a-SiO2 (4.1 Si-CH3/nm²), C atom (in C4H8O; bonded to H, O and C, and to C of the surface) of reacted butanal (turned into C5H11O (with CH3 from the slab, on Si)), coverage 0.69 per nm²; PBEsol ΔSCF on r2SCAN+rVV10 geometries (remark: its lab check passed, but had no case like this; one small patch, and a learned potential made the glass; other products may be lower); EB(C 1s) (adsorbate-free surface E_vac = 0, calibrated to one experimental line): 291.02 eV